First-principles data

Task: estimate the r2SCAN meta-GGA result for Pd2Au intermetallic (space group C2/c, No. 15).
Answer: μ_0M 0.079 T and P(E_F) -55 %

Q: What does r²SCAN+U give for the potassium thorium uranium oxide K3ThU2O9 (space group P3m1, No. 156)?
A: The μ_0M is 0.047 T.

Task: estimate the r²SCAN+U+rVV10 result for MnC6O6N2H6S2F6 (space group P-1, No. 2).
Answer: μ_0M 0.17 T

Q: What does r²SCAN+U give for LaMnO3 (lanthanum manganite) (space group P4/mbm, No. 127)?
A: The μ_0M is 0.78 T and the P(E_F) is 100 %.